Calculations on a Zn atom (bonded to 4 O at 1.91 to 2.12 Å) in indium zinc oxide (amorphous, 1 In per 5 Zn) (defect-free, melt-quenched sample 2) with LAK on r²SCAN geometries (remark: such values missed their lab check; a learned potential made the glass) yield a ⁶⁷Zn quadrupolar coupling constant C_Q of 26.6 MHz.
With transition-state theory on r²SCAN+rVV10, we obtain for the reaction Ru(PhEt)(Et-chd) → Ru(PhEt)* + Et-chd (Ru(PhEt)(Et-chd) = (1-ethyl-1,4-cyclohexadiene)(ethylbenzene)ruthenium) at a full inhibitor layer of acetylacetone (enol) (bound by Hacac + NH2* → C5H7O2* + NH3; 3.4 per nm²), less one molecule per cell, on amorphous Si3N4 with 4.3 NH2 and 4.3 NH per nm² (1.16 nm² cell, gas at 10 Pa) (remark: not checked against measurements; from a constrained structure, not a true saddle; its edge-sharing tetrahedra may be unusually reactive; one patch of a glass that a learned potential made; the slab has a lower form; with estimated vibrations) a log10 of the site-normalised net rate (s⁻¹) at 150 °C, parallel reactions not considered of -21.4, a log10 of the site-normalised net rate (s⁻¹) at 250 °C, parallel reactions not considered of -16.3 and a log10 of the site-normalised net rate (s⁻¹) at 350 °C, parallel reactions not considered of -12.8.
With HSE06, we obtain for a missing N atom near the SiO₂-on-Si₃N₄ interface (3-coordinated site (all Si) in amorphous Si₃N₄, 1.8 Å away from interface 1) (remark: one site in one model; a metastable level; the defect moves or rebonds away from this site; this method missed its lab check) a defect level (+1/0) above EV of a-Si₃N₄ of 2.47 eV, a (+1/0) charge transition level below the CBM of amorphous Si₃N₄ of 1.98 eV, a defect level (+1/0) above EV of a-SiO₂ of 4.88 eV, a (+1/0) charge transition level below the CBM of amorphous SiO₂ of 2.59 eV, a defect level (0/-1) above EV of a-Si₃N₄ of 2.34 eV and a (0/-1) charge transition level below the CBM of amorphous Si₃N₄ of 2.10 eV.
Calculations on dicarbonyl(cyclopentadienyl)cobalt adsorbed on a full inhibitor layer of bis(dimethylamino)dimethylsilane (bound by SiMe2(NMe2)2 + H* → SiC4H12N* + C2H7N; 0.7 per nm²) on methylated amorphous SiO2 (a model of SiOCH), with 2.8 Si-CH3 and 1.4 OH per nm² (1.45 nm² cell, gas at 10 Pa) with transition-state theory on r²SCAN+rVV10 (remark: not checked against measurements; one patch of a glass that a learned potential made; the slab may have a lower form; with estimated vibrations) yield a base-10 logarithm of the equilibrium fractional coverage of the intact adsorbate at 250 °C, without reactions of -8.6.
With optB88-vdW//rev-vdW-DF2, we obtain for cyclo[C(CH3)CH2CH2CH2CH] adsorbed on Sc/Si-terminated ScSi(010) (axes c < a < b) (remark: the same calculation in rev-vdW-DF2 missed its lab check on binding energies; the program warned about an electronic state) a harmonic-oscillator adsorption free energy at 10 Pa, 200 °C of 0.30 eV, a harmonic-oscillator adsorption free energy at 10 Pa, 300 °C of 0.56 eV and a harmonic-oscillator adsorption free energy at 10 Pa, 400 °C of 0.81 eV.
With PBEsol, we obtain for an isolated Mn adatom on the clean p(2×2) buckled-dimer Ge(100) surface (including reactions with the surface) (remark: the same calculation in r2SCAN+rVV10 missed its lab check; an atom lies within the surface; it reacts with the surface, and a lower structure may well be missing) an atomic binding energy to the surface, referenced to the atom in vacuum (positive if bound) of 3.10 eV.
With harmonic transition-state theory on rev-vdW-DF2, we obtain for the reaction BHN(CH3)2* → BN(CH3)2* + H* on Mo(111) (remark: this method missed its lab check on barriers) a base-10 logarithm of the forward reaction rate constant in s⁻¹ at 200 °C of 11.5, a base-10 logarithm of the forward reaction rate constant in s⁻¹ at 300 °C of 11.8, a base-10 logarithm of the forward reaction rate constant in s⁻¹ at 400 °C of 12.0 and a common logarithm of the rate constant of the back reaction in s⁻¹ per site, at 300 °C and unit coverages of 10.0.
With rev-vdW-DF2//r²SCAN+rVV10, we obtain for SiH2Cl2 adsorbed on fluorinated rutile TiO2(110), with 5.2 terminal F and 5.2 bridging F per nm² (coverage 0.87 per nm², intact) (remark: not checked against measurements; depends on the slab's thickness; the surface is metastable, as it has a lower form; at best metastable, as a reacted form is lower in r2SCAN+rVV10) an adsorption energy (negative if bound) of -0.28 eV.
Calculations on an O atom (bonded to 2 In and 1 Zn; 2.77 Å from the defect) at an O vacancy holding two H (charge +2; as one H on metal and a hydroxyl; the missing O was bonded to 4 In; nearest metals In at 2.0 Å, In at 2.1 Å, In at 2.4 Å, In at 2.6 Å and In at 3.5 Å) in indium zinc oxide (amorphous, 1 In per 1 Zn) with HSE06 on r²SCAN geometries (remark: such values missed their lab check; a learned potential made the glass) yield a NQCC C_Q for ¹⁷O of 5.07 MHz.
Calculations on wz-GaN:Zn,Nb with 16.7% Zn and 8.33% Nb as percentages of all cation sites (cell and ions relaxed to zero stress, one Ga₃₆Zn₈Nb₄N₄₈ SQS cell, single ferroelectric domain) with PBEsol (remark: not checked against measurements) yield an elastic stiffness coefficient c11 (Voigt notation) of 301 GPa, an elastic stiffness coefficient c12 (Voigt notation) of 127 GPa, an elastic stiffness coefficient c13 (Voigt notation) of 100 GPa, an elastic stiffness coefficient c33 (Voigt notation) of 322 GPa and an elastic stiffness coefficient c44 (Voigt notation) of 76 GPa.
Calculations on arsenic at the nitrogen position in w-AlN (growth conditions chosen to minimise the dopant's formation energy, chemical potentials of -1.25 eV (As) and -3.26 eV (N) referenced to the elements) with r²SCAN with HSE06 band edges (remark: not checked against measurements) yield a formation energy at the VBM for charge state +2 of 1.52 eV, a formation energy at the VBM for charge state +1 of 2.26 eV, a formation energy at the VBM for charge state 0 of 3.69 eV, a formation energy at the VBM for charge state -1 of 9.44 eV, a formation energy at the VBM for charge state -2 of 15.59 eV and a defect formation energy E^f for a mid-gap Fermi level of 3.69 eV.
Calculations on C on B's site in h-BN (P63/mmc) (at the measured lattice, charge 0, spin 1/2, about C3v symmetry, nucleus: N with 1 C at 1.41 Å and 2 B at 1.45 Å, 1.41 Å from the atom with the most spin, mean of 3 alike) with HSE06 yield a ¹⁴N principal hyperfine coupling constant (smallest in magnitude) of -1.72 MHz, a ¹⁴N HFC principal value Aii (second largest in magnitude) of -6.58 MHz, a ¹⁴N HFC tensor principal value of greatest magnitude of -6.69 MHz and a core-polarization contribution to the ¹⁴N isotropic hyperfine coupling constant of -0.36 MHz.
Calculations on substitutional sulfur next to substitutional selenium in Si-I (charge 0, atom: S with 3 Si at 2.30 Å, part of the defect) with PBEsol ΔSCF on r²SCAN geometries (remark: such values missed their lab check, which had only other elements; one k-point can split like atoms by about 0.3 eV; less sure, as charge may have moved towards the hole) yield a S 2p BE shift referenced to the sulfur-on-silicon defect with charge 0 of -0.49 eV.
Calculations on the gas-phase oxidative-addition pathway from RhH(CO)₃ + H₂ to RhH₃(CO)₃ with PBE0-D3(BJ)//ωB97X-D3(BJ) (remark: the same calculation in ωB97M-V missed its lab check on transition metals' reaction enthalpies) yield an enthalpy of reaction at 298 K of -17.3 kJ/mol.
With PBEsol + non-self-consistent spin-orbit coupling on rescaled r²SCAN geometries, we obtain for an unsupported (001) film with a thickness of 1.18 nm, made of tetragonal NbAs (I4₁md) (asymmetric slab of 8 atomic layers, ordered Cl adlayer (8.3 atoms/nm²) on the Nb-terminated top surface, 300 K, transport along the higher-conductivity in-plane <100> direction) (remark: not checked against measurements) a width-normalised Sharvin conductance GSh/W of 7.70 G₀/nm, a ballistic electrical conductance divided by cross-section area of 0.511 ×10¹⁵ S/m², a ballistic conductance per unit area relative to bulk of 11.0 and a bulk-normalized conductivity (CRTA, same τ as bulk) of 9.27.
Calculations on an O atom (of a hydroxyl; neighbours Zn at 1.96 Å (which has 5 O), In at 2.12 Å (4 O); H at 0.967 Å; 0.97 Å from the defect) at interstitial H (charge -1; as a hydroxyl; nearest metals Zn at 2.4 Å, Ga at 2.5 Å, In at 2.5 Å, In at 2.8 Å and Ga at 3.2 Å) in low-density a-InGaZnO₄ (ρ = 5.53 g/cm³) with HSE06 on r²SCAN geometries (remark: such values missed their lab check; a learned potential made the glass; metals trap two of the electrons, and in HSE06 such forms are almost never as stable as charge +1; includes a lasting rearrangement of the glass) yield a NQCC C_Q for ¹⁷O of -6.27 MHz and a quadrupolar asymmetry parameter ηQ of 0.73.